Computed values

1. HfZrN2 in P321: LDA (remark: doubtful: it includes the strain energy of another functional's geometry) energy of mixing from ZrN and HfN in the P-62m structure 2.296 meV/atom